PET-OMAD-S (machine-learned potential) predicts that a neutral Sn vacancy in tetragonal AgCu$_2$SnSe$_4$ in I-42m (relative to the pure elements, supercell of 32 atoms) has a defect formation energy of 3.16 eV.